compound; symmetry; theory; result
CaZn; Cmcm; r2SCAN+rVV10; "spin polarization of the current (negative for minority spin) 0.0 %; rms group velocity of electrons at the Fermi energy 5.81 10⁵ m/s; lowest plasma frequency ωp along any direction 3.74 eV; product of bulk resistivity and electron mean free path 12.1 10⁻¹⁶ Ω m²; minimum ρλ over the transport axes 8.2 10⁻¹⁶ Ω m²; worst-axis ρλ product 20.2 10⁻¹⁶ Ω m²"
tetragonal NaMnZnGe2 (sodium manganese zinc germanide); P4/nmm, tetragonal; r2SCAN meta-GGA; "spin polarization of the current (negative for minority spin) 0.0 %; lowest plasma frequency ωp along any direction 1.39 eV; largest principal value of the plasma frequency tensor 5.38 eV; product of bulk resistivity and electron mean free path 17.8 10⁻¹⁶ Ω m²; minimum ρλ over the transport axes 12.3 10⁻¹⁶ Ω m²; worst-axis ρλ product 154.2 10⁻¹⁶ Ω m²"
TiNb2Re; Fm-3m; r2SCAN meta-GGA; "spin polarization of the current (negative for minority spin) 0.0 %; lowest plasma frequency ωp along any direction 7.32 eV; largest principal value of the plasma frequency tensor 7.32 eV; product of bulk resistivity and electron mean free path 5.4 10⁻¹⁶ Ω m²; minimum ρλ over the transport axes 5.4 10⁻¹⁶ Ω m²; worst-axis ρλ product 5.4 10⁻¹⁶ Ω m²"
TiCoIrBe; F-43m; r2SCAN meta-GGA; spin polarization of the current (negative for minority spin) 0.0 %
CaCuO2; P4/mmm; r2SCAN meta-GGA; "spin polarization of the current (negative for minority spin) 0.0 %; lowest plasma frequency ωp along any direction 0.59 eV; largest principal value of the plasma frequency tensor 5.28 eV; product of bulk resistivity and electron mean free path 18.6 10⁻¹⁶ Ω m²; minimum ρλ over the transport axes 12.5 10⁻¹⁶ Ω m²; worst-axis ρλ product 910.2 10⁻¹⁶ Ω m²"
rhombohedral Pr2Pt2Te (praseodymium platinum telluride); R-3m, rhombohedral; r2SCAN+rVV10; "spin polarization of the current (negative for minority spin) 0.0 %; rms group velocity of electrons at the Fermi energy 3.00 10⁵ m/s; lowest plasma frequency ωp along any direction 0.51 eV; product of bulk resistivity and electron mean free path 634.9 10⁻¹⁶ Ω m²; minimum ρλ over the transport axes 511.8 10⁻¹⁶ Ω m²; worst-axis ρλ product 721.6 10⁻¹⁶ Ω m²"
tetragonal Ti5CuSb2 (titanium copper antimonide); I4/mcm, tetragonal; r2SCAN+rVV10; "spin polarization of the current (negative for minority spin) 0.0 %; rms group velocity of electrons at the Fermi energy 2.11 10⁵ m/s; lowest plasma frequency ωp along any direction 1.97 eV; product of bulk resistivity and electron mean free path 19.6 10⁻¹⁶ Ω m²; minimum ρλ over the transport axes 12.9 10⁻¹⁶ Ω m²; worst-axis ρλ product 26.4 10⁻¹⁶ Ω m²"
rhombohedral La4RuCuI2 (lanthanum ruthenium copper iodide); R-3m, rhombohedral; r2SCAN meta-GGA; "spin polarization of the current (negative for minority spin) 3 %; lowest plasma frequency ωp along any direction 0.79 eV; largest principal value of the plasma frequency tensor 2.32 eV; product of bulk resistivity and electron mean free path 42.3 10⁻¹⁶ Ω m²; minimum ρλ over the transport axes 30.4 10⁻¹⁶ Ω m²; worst-axis ρλ product 195.8 10⁻¹⁶ Ω m²"
hexagonal BaMo2As2 (barium molybdenum arsenide); P-6m2, hexagonal; r2SCAN+rVV10; "spin polarization of the current (negative for minority spin) 0.0 %; rms group velocity of electrons at the Fermi energy 2.47 10⁵ m/s; lowest plasma frequency ωp along any direction 0.60 eV; product of bulk resistivity and electron mean free path 55.0 10⁻¹⁶ Ω m²; minimum ρλ over the transport axes 20.7 10⁻¹⁶ Ω m²; worst-axis ρλ product 317.2 10⁻¹⁶ Ω m²"
orthorhombic Li3Ba4Ge3As2; Pmm2, orthorhombic; DFT (PBEsol); "spin polarization of the current (negative for minority spin) 0.0 %; plasma frequency anisotropy ωp,mid/ωp,min 4.7"
tetragonal LiCuTi2O3 (lithium copper titanium oxide); P4/mmm, tetragonal; r2SCAN meta-GGA; "spin polarization of the current (negative for minority spin) 0.0 %; lowest plasma frequency ωp along any direction 3.30 eV; largest principal value of the plasma frequency tensor 4.73 eV; product of bulk resistivity and electron mean free path 13.1 10⁻¹⁶ Ω m²; minimum ρλ over the transport axes 11.6 10⁻¹⁶ Ω m²; worst-axis ρλ product 17.5 10⁻¹⁶ Ω m²"
IrIn3; P42/mnm; r2SCAN meta-GGA; "spin polarization of the current (negative for minority spin) 0.0 %; lowest plasma frequency ωp along any direction 2.03 eV; largest principal value of the plasma frequency tensor 2.27 eV; product of bulk resistivity and electron mean free path 51.2 10⁻¹⁶ Ω m²; minimum ρλ over the transport axes 43.1 10⁻¹⁶ Ω m²; worst-axis ρλ product 56.5 10⁻¹⁶ Ω m²"
tetragonal KBaPd4Bi4 intermetallic; P4mm, tetragonal; r2SCAN meta-GGA; "spin polarization of the current (negative for minority spin) 0.0 %; lowest plasma frequency ωp along any direction 1.84 eV; largest principal value of the plasma frequency tensor 4.05 eV; product of bulk resistivity and electron mean free path 22.3 10⁻¹⁶ Ω m²; minimum ρλ over the transport axes 16.6 10⁻¹⁶ Ω m²; worst-axis ρλ product 71.4 10⁻¹⁶ Ω m²"
cubic CsCd13 intermetallic; Fm-3c, cubic; r2SCAN meta-GGA; spin polarization of the current (negative for minority spin) 0.0 %
monoclinic Pt5P2 (platinum phosphide); C2/c, monoclinic; r2SCAN meta-GGA; "spin polarization of the current (negative for minority spin) 0.0 %; lowest plasma frequency ωp along any direction 3.01 eV; largest principal value of the plasma frequency tensor 3.85 eV; product of bulk resistivity and electron mean free path 18.5 10⁻¹⁶ Ω m²; minimum ρλ over the transport axes 15.1 10⁻¹⁶ Ω m²; worst-axis ρλ product 23.8 10⁻¹⁶ Ω m²"
cubic Mn2RuRh intermetallic; Fm-3m, cubic; r2SCAN meta-GGA; "spin polarization of the current (negative for minority spin) 0.0 %; lowest plasma frequency ωp along any direction 3.77 eV; largest principal value of the plasma frequency tensor 3.77 eV; product of bulk resistivity and electron mean free path 12.9 10⁻¹⁶ Ω m²; minimum ρλ over the transport axes 12.9 10⁻¹⁶ Ω m²; worst-axis ρλ product 12.9 10⁻¹⁶ Ω m²"
orthorhombic Li5Pt2 intermetallic; Cmmm, orthorhombic; r2SCAN+rVV10; "spin polarization of the current (negative for minority spin) 0.0 %; rms group velocity of electrons at the Fermi energy 8.11 10⁵ m/s; lowest plasma frequency ωp along any direction 3.70 eV; product of bulk resistivity and electron mean free path 13.1 10⁻¹⁶ Ω m²; minimum ρλ over the transport axes 6.6 10⁻¹⁶ Ω m²; worst-axis ρλ product 28.1 10⁻¹⁶ Ω m²"
orthorhombic ErNiSi2 (erbium nickel silicide); Cmcm, orthorhombic; r2SCAN+rVV10; "spin polarization of the current (negative for minority spin) 0.0 %; rms group velocity of electrons at the Fermi energy 6.47 10⁵ m/s; lowest plasma frequency ωp along any direction 3.86 eV; product of bulk resistivity and electron mean free path 14.9 10⁻¹⁶ Ω m²; minimum ρλ over the transport axes 12.9 10⁻¹⁶ Ω m²; worst-axis ρλ product 21.1 10⁻¹⁶ Ω m²"
Ti3Mo3Ge2; R32; r2SCAN+rVV10; "spin polarization of the current (negative for minority spin) 4 %; vF 2.12 10⁵ m/s; lowest plasma frequency ωp along any direction 2.46 eV; product of bulk resistivity and electron mean free path 18.3 10⁻¹⁶ Ω m²; minimum ρλ over the transport axes 16.8 10⁻¹⁶ Ω m²; worst-axis ρλ product 19.1 10⁻¹⁶ Ω m²"
CuMo3Te4; P-1; r2SCAN meta-GGA; "spin polarization of the current (negative for minority spin) 0.0 %; lowest plasma frequency ωp along any direction 0.84 eV; largest principal value of the plasma frequency tensor 1.39 eV; product of bulk resistivity and electron mean free path 73.4 10⁻¹⁶ Ω m²; minimum ρλ over the transport axes 52.7 10⁻¹⁶ Ω m²; worst-axis ρλ product 119.1 10⁻¹⁶ Ω m²"
trigonal PbSiP; P-3m1, trigonal; r2SCAN meta-GGA; "spin polarization of the current (negative for minority spin) 0.0 %; lowest plasma frequency ωp along any direction 1.48 eV; largest principal value of the plasma frequency tensor 5.17 eV; product of bulk resistivity and electron mean free path 26.8 10⁻¹⁶ Ω m²; minimum ρλ over the transport axes 19.5 10⁻¹⁶ Ω m²; worst-axis ρλ product 108.0 10⁻¹⁶ Ω m²"
hexagonal LaVGe3 (lanthanum vanadium germanide); P63/mmc, hexagonal; r2SCAN+rVV10; "spin polarization of the current (negative for minority spin) 0.0 %; rms group velocity of electrons at the Fermi energy 1.92 10⁵ m/s; lowest plasma frequency ωp along any direction 0.64 eV; product of bulk resistivity and electron mean free path 202.2 10⁻¹⁶ Ω m²; minimum ρλ over the transport axes 176.6 10⁻¹⁶ Ω m²; worst-axis ρλ product 284.5 10⁻¹⁶ Ω m²"
Ti2CSb2; I4/mmm; r2SCAN+rVV10; "spin polarization of the current (negative for minority spin) 0.0 %; rms group velocity of electrons at the Fermi energy 4.64 10⁵ m/s; lowest plasma frequency ωp along any direction 1.74 eV; product of bulk resistivity and electron mean free path 24.5 10⁻¹⁶ Ω m²; minimum ρλ over the transport axes 19.0 10⁻¹⁶ Ω m²; worst-axis ρλ product 57.3 10⁻¹⁶ Ω m²"
NiAs-type ZrTe; -; DFT (PBE); spin polarization of the current (negative for minority spin) 0.0 %
orthorhombic KLaRhH6 (potassium lanthanum rhodium hydride); Pmmm, orthorhombic; r2SCAN+rVV10; "spin polarization of the current (negative for minority spin) 0.0 %; rms group velocity of electrons at the Fermi energy 7.77 10⁵ m/s; lowest plasma frequency ωp along any direction 0.66 eV; product of bulk resistivity and electron mean free path 44.0 10⁻¹⁶ Ω m²; minimum ρλ over the transport axes 17.0 10⁻¹⁶ Ω m²; worst-axis ρλ product 385.4 10⁻¹⁶ Ω m²"
orthorhombic ScCoP (scandium cobalt phosphide); Pnma, orthorhombic; DFT (PBEsol); spin polarization of the current (negative for minority spin) 0.0 %
hexagonal CaZnGa4 intermetallic; P-6m2, hexagonal; DFT (PBE); spin polarization of the current (negative for minority spin) 0.0 %
CaPtCd; Pnma; r2SCAN meta-GGA; "spin polarization of the current (negative for minority spin) 0.0 %; largest plasma frequency divided by the smallest 1.07"
tetragonal KCu4Se3 (potassium copper selenide); P4/mmm, tetragonal; r2SCAN meta-GGA; spin polarization of the current (negative for minority spin) 0.0 %
Mg2Al2PbC2; P-3m1; r2SCAN+rVV10; "spin polarization of the current (negative for minority spin) 0.0 %; rms group velocity of electrons at the Fermi energy 12.41 10⁵ m/s; lowest plasma frequency ωp along any direction 1.00 eV; product of bulk resistivity and electron mean free path 26.6 10⁻¹⁶ Ω m²; minimum ρλ over the transport axes 18.7 10⁻¹⁶ Ω m²; worst-axis ρλ product 168.0 10⁻¹⁶ Ω m²"
rhombohedral CsAu2Zn intermetallic; R-3m, rhombohedral; r2SCAN+rVV10; "spin polarization of the current (negative for minority spin) 0.0 %; rms group velocity of electrons at the Fermi energy 9.32 10⁵ m/s; lowest plasma frequency ωp along any direction 1.51 eV; product of bulk resistivity and electron mean free path 22.7 10⁻¹⁶ Ω m²; minimum ρλ over the transport axes 16.1 10⁻¹⁶ Ω m²; worst-axis ρλ product 123.0 10⁻¹⁶ Ω m²"
trigonal Ca2Hg2Po; P-3m1, trigonal; r2SCAN meta-GGA; "spin polarization of the current (negative for minority spin) 0.0 %; lowest plasma frequency ωp along any direction 0.39 eV; largest principal value of the plasma frequency tensor 3.36 eV; product of bulk resistivity and electron mean free path 42.2 10⁻¹⁶ Ω m²; minimum ρλ over the transport axes 28.3 10⁻¹⁶ Ω m²; rms group velocity of electrons at the Fermi energy 5.90 10⁵ m/s"